Calculated properties

[PBEsol on rescaled r²SCAN geometries] TaN in Fm-3m, freestanding NW (wire axis ∥ [111], D = 0.42 nm), 10 atoms per repeat, as Ta5N5, 300 K, current along the wire (remark: not checked against measurements; gapped, so only thermal carriers conduct and the value is very unsure): G_ball = 0.0003 G₀, area-specific ballistic conductance G_bal/A = 0.0002 ×10¹⁵ S/m², ballistic conductance per unit area relative to bulk = 0.0001, (σ/τ)/(σ/τ)_bulk at equal constant τ = 0.000
[RPBE on r²SCAN geometries] HfC in Fm-3m, Ru migration by the vacancy mechanism, on C's site, paired with a vacancy of C (remark: the same calculation in r2SCAN missed its lab check): diffusion activation energy at constant vacancy concentration = 1.96 eV
[rev-vdW-DF2] SiH3CH3 on N(CH3)2-covered, Si-terminated NbSi2(10-12) (N(CH3)2 coverage 3.9 nm⁻²), 1.53 nm² cell (remark: this method missed its lab check on clean surfaces; an adsorbed state may be short-lived): adsorption energy E_ads (negative = bound) = -0.30 eV
[rev-vdW-DF2] cyclo-CH(CH3)CH2CH2CH2CH2 adsorbed on Rh(100): adsorption zero-point energy difference, adsorbed minus free state = -0.09 eV, q_Bader(ads) = 0.03 e, adsorption-induced work function change at a coverage of one adsorbate per 1.16 nm² = -0.64 eV, highest adsorbate normal-mode frequency (harmonic approximation) = 2997 cm⁻¹